DFT results

| Compound | Symmetry | Theory | DMC atomization energy per atom [eV per atom] |
|---|---|---|---|
| orthorhombic Sr(OH)<sub>2</sub> | #62 | diffusion Monte Carlo on cohesion (with LDA's fixed nodes) | 4.35 |
| monoclinic SbI | #12 | diffusion Monte Carlo on cohesion (with LDA's fixed nodes) | 2.152 |
| rhombohedral Sr<sub>2</sub>NCl | #166 | diffusion Monte Carlo on cohesion (with LDA's fixed nodes) | 4.06 |
| orthorhombic NaIO<sub>3</sub> | #62 | diffusion Monte Carlo on cohesion (with LDA's fixed nodes) | 2.97 |